| crystal | symmetry | lab value | theory | longitudinal speed of sound in a polycrystal [km/s] | transverse speed of sound in a polycrystal [km/s] | elastic Debye temperature [K] |
|---|---|---|---|---|---|---|
| Y3LiNa2S6 | C2/m | - | LDA | 5.397 | 3.168 | 381.9 |
| zinc-blende BP | F-43m | Debye temperature = 980 K (sphalerite, approximate) | PET-OMAD-S (machine-learned potential) | 10.60 | 6.673 | 967.8 |